Simulation summary

With SevenNet-l3i5 (machine-learned potential), we obtain for ordered Ge0.2Si0.8 [R3m] (+3% [11-20] uniaxial strain) a volume of 21.3 Å³ per atom.
With DFT (PBEsol), we obtain for Pb2TiZrO6 [P4/mmm] a volume of 13.2 Å³ per atom.